| compound | system | theory | remark | adatom adsorption energy vs. free atom, sign chosen so that positive means bound [eV] |
|---|---|---|---|---|
| a single Bi adatom on W(110) | unreacted with the surface | RPBE | the same calculation in r2SCAN+rVV10 missed its lab check | 3.77 |
| a single Co adatom on bare GaAs(110) | including any reaction with the surface | DFT (PBEsol) | the same calculation in r2SCAN+rVV10 missed its lab check; it reacts with the surface, and a lower structure may well be missing | 4.06 |
| single Co adatom on Si(100)-(2×1):F (1 F per Si dimer atom) | any adsorbate–surface reaction included | DFT (PBEsol) | the same calculation in r2SCAN+rVV10 missed its lab check; an atom lies within the surface; it reacts with the surface, and a lower structure may well be missing | 5.26 |
| lone tin adatom on monolayer MoS2 | adsorbed without reacting with the surface | HSE06+D3(BJ)//r2SCAN+rVV10 | the same calculation in r2SCAN+rVV10 missed its lab check | 1.36 |
| Au/TiN(100) (single adatom, bare surface) | adsorbed without reacting with the surface | DFT (PBEsol) | the same calculation in r2SCAN+rVV10 missed its lab check | 2.58 |
| single Al adatom on θ-TaN(0001), with a full layer of NH in the places of the next N | adsorbed without reacting with the surface | RPBE | the same calculation in r2SCAN+rVV10 missed its lab check; an idealized termination | 2.96 |
| a single Mn adatom on Ru(0001) | unreacted with the surface | r2SCAN+rVV10 | this method missed its lab check | 3.65 |
| a single Rh adatom on β-Si3N4(10-10) with 4.5 NH2 and 4.5 NH per nm² | unreacted with the surface | r2SCAN+rVV10 | this method missed its lab check; an atom lies within the surface | 2.02 |
| Ir_1 on Al(111) | any adsorbate–surface reaction included | DFT (PBEsol) | the same calculation in r2SCAN+rVV10 missed its lab check; it reacts with the surface, and a lower structure may well be missing | 7.56 |
| single In atom on pristine α-Al2O3(0001) | adsorbed without reacting with the surface | r2SCAN+rVV10 | this method missed its lab check | 1.79 |
| Pt_1 on Cu(111) | adsorbed without reacting with the surface | DFT (PBEsol) | the same calculation in r2SCAN+rVV10 missed its lab check; the program warned about an electronic state | 4.92 |
| a single Ag adatom on bare Ge(100), with buckled dimers (p(2×2)) | unreacted with the surface | HSE06+D3(BJ)//r2SCAN+rVV10 | the same calculation in r2SCAN+rVV10 missed its lab check; may include a change of the surface itself | 2.08 |
| single Mo adatom on bare Si0.5Ge0.5(100), with buckled dimers (p(2×2)) | adsorbed without reacting with the surface | r2SCAN+rVV10 | this method missed its lab check; may include a change of the surface itself; rests on an intact structure that is metastable against reacting with the surface | 3.85 |
| a single W adatom on Ag(111) | unreacted with the surface | RPBE | the same calculation in r2SCAN+rVV10 missed its lab check | 1.85 |
| a single Ta adatom on bare wurtzite ZnO(10-10) | including any reaction with the surface | r2SCAN+rVV10 | this method missed its lab check; it reacts with the surface, and a lower structure may well be missing | 7.71 |
| Ru/NiAl(110) (single adatom, bare surface) | adsorbed without reacting with the surface | RPBE | the same calculation in r2SCAN+rVV10 missed its lab check | 3.90 |